Calculated properties

HfZrTiAlN (Pmma), superlattice period 2 + 2 / r2SCAN meta-GGA / mean interatomic distance between titanium and its 2 nearest neighbouring atoms: 2.127 angstrom